[rev-vdW-DF2//r2SCAN+rVV10] hydroxylated m-ZrO2(-111) with 4.5 nm⁻² bridging OH, after O-H* + MoOF4 → O-MoOF3* + HF, reaction MoOF3* + H2 → MoHOF2* + HF, A = 1.33 nm² per cell (remark: not checked against measurements; the saddle may be that of another motion): transition-state energy (relative to the separated reactants) = 1.15 eV
[r2SCAN+rVV10] clean TiN(100) surface, reaction [C7H8N]* + MoCl5 → Cl* + [C7H8N]MoCl4* at a full inhibitor layer of p-toluidine (bound by toluidine → C7H8N* + ½ H2; 5.6 per nm²), less one molecule per cell,, A = 1.78 nm² per cell (remark: not checked against measurements; the top may be a constrained point on the way into the layer; the top of the way in, as none of the reaction's own was located): transition-state energy (relative to the separated reactants) = 0.46 eV
[r2SCAN+rVV10] bare cubic TaN(100), distorted, reaction Hf(NMe2)4 → C8H23HfN4* + H* (by C-H scission, on the surface's metal atoms; Hf(NMe2)4 = tetrakis(dimethylamido)hafnium), A = 1.54 nm² per cell (remark: this method missed its lab check on barriers; a structure isn't fully relaxed; the ideal slab's distortion is peculiar to this cell): transition-state energy (relative to the separated reactants) = -3.43 eV
[optB88-vdW//r2SCAN+rVV10] clean W(110), reaction Hf(NMe2)4 → C8H23HfN4* + H* (by C-H scission; Hf(NMe2)4 = tetrakis(dimethylamido)hafnium) at a full inhibitor layer of aniline (bound by aniline → C6H6N* + ½ H2; 2.7 per nm²), less one molecule per cell,, A = 1.48 nm² per cell (remark: not checked against measurements): transition-state energy (relative to the separated reactants) = -0.35 eV, activation barrier (from the adsorbed state) = 0.82 eV, shift of the transition-state energy by the inhibitor (inhibited less uninhibited surface, each at its best site) = 2.57 eV, reaction energy (from the separated reactants to the adsorbed products) = -1.48 eV
[rev-vdW-DF2//r2SCAN+rVV10] disordered RuO2 layer on Ru(0001), with 3.8 OH per nm² (a model of ruthenium's native oxide), reaction O-H* + Ru(EtCp)2 → O-Ru(EtCp)* + EtCpH (Ru(EtCp)2 = bis(ethylcyclopentadienyl)ruthenium) at a full inhibitor layer of acetic acid (bound by AcOH + OH* → C2H3O2* + H2O; 3.8 per nm²), less one molecule per cell,, 1.57 nm² cell (remark: not checked against measurements; its electronic state is in doubt; one patch of a glass that a learned potential made; the reference layer relaxed to a lower form): transition-state energy (relative to the separated reactants) = 1.36 eV, activation barrier (from the adsorbed state) = 2.13 eV, shift of the transition-state energy by the inhibitor (inhibited less uninhibited surface, each at its best site) = 0.90 eV, reaction energy (from the separated reactants to the adsorbed products) = 0.44 eV, reaction energy (from the separated reactants to the separated products) = 1.37 eV
[rev-vdW-DF2//r2SCAN+rVV10] clean Mo(110), reaction [O]* + Mo(CO)6 → [O]Mo(CO)5* + CO at a full inhibitor layer of acetic acid (bound by AcOH → C2H3O* + O* + ½ H2; 3.9 per nm²), A = 1.54 nm² per cell (remark: not checked against measurements; the top may be a constrained point on the way into the layer): transition-state energy (relative to the separated reactants) = 0.72 eV
[rev-vdW-DF2//r2SCAN+rVV10] amorphous HfO2 surface bearing 6.7 OH groups per nm², reaction O-H* + Hf(NMe2)4 → O-Hf(NMe2)3* + HNMe2 (Hf(NMe2)4 = tetrakis(dimethylamido)hafnium) at a full inhibitor layer of hexanethiol (bound by HexSH + OH* → C6H13S* + H2O; 4.2 per nm²), less one molecule per cell,, A = 1.19 nm² per cell (remark: not checked against measurements; one patch of a glass that a learned potential made; the top may be a constrained point on the way into the layer): transition-state energy (relative to the separated reactants) = 0.82 eV, shift of the transition-state energy by the inhibitor (inhibited less uninhibited surface, each at its best site) = 2.49 eV
[r2SCAN+rVV10] clean Ru(0001), reaction Ir(MeCp)(chd) → Ir(chd)* + MeCp* (Ir(MeCp)(chd) = (1,3-cyclohexadiene)(methylcyclopentadienyl)iridium), A = 1.01 nm² per cell (remark: this method missed its lab check on barriers; a higher saddle may lie on the way; crowded by its periodic images): transition-state energy (relative to the separated reactants) = -3.39 eV